## clean Co(0001) surface, Co atom (in C11H10Co2O5; bonded to 4 C, and to 4 Co of the surface) of the adsorbed product of the step CCTBA → CO* + C11H10Co2O5* (CCTBA dissociates at its Co-C bond), at a coverage of 1.19/nm²
r2SCAN ΔSCF on r2SCAN+rVV10 geometries results
remark: its lab check passed, but had no case like this; its calibration, in a metal, may not carry over; the product may have lower forms; about the mean of a spin-split line; less sure for a transition metal in a compound
Co 2p3/2 core-level binding energy (CLBE, Fermi-level reference, aligned to one measured peak): 778.98 eV